Calculated properties

Q: What does PBEsol give for orthorhombic VO2(001) surface [Pnma] (4.2 Å film)?
A: The largest spin moment on one atom is 1.058 μB.